DFT results

Hf2ZnCu [P4/mmm]
functional: rMS-RPBEl
formation energy: -0.2 eV/atom

LaCu5F8 [#119]
functional: PBEsol
formation energy: -1.8 eV/atom

Ba2HfTiRh2P4 [C222]
functional: mBEEF
formation energy: -1.2 eV/atom

ZrReS4 [Cm]
functional: r²SCAN-L
remark: doubtful: it includes the strain energy of another functional's geometry
formation energy: -1.1 eV/atom

TaNS [#166]
functional: optPBE-vdW
formation energy: -1.2 eV/atom

LiAlSe2 [I-42d]
functional: PET-OMAD-S (machine-learned potential)
formation energy: -1.1 eV/atom

Si6SnC2Ge3 [#42]
functional: MS-PBEl
remark: doubtful: it includes the strain energy of another functional's geometry
formation energy: 0.3 eV/atom

BaSr5SO3Te2 [Cm]
functional: HSE06
formation energy: -2.3 eV/atom

K2PtF4Cl2 [I4/mmm]
functional: PBEsol
formation energy: -1.8 eV/atom

Rh2NiAl3 [#123]
functional: optB88-vdW
formation energy: -0.9 eV/atom

MoVS2Se2 [#187]
functional: BEEF-vdW
remark: doubtful: it relaxed to a cell whose proportions differ from the given one's by over 8%
formation energy: -0.8 eV/atom

CaFeMnGe2 [#119]
functional: mBEEF
remark: doubtful: it includes the strain energy of another functional's geometry
formation energy: -0.3 eV/atom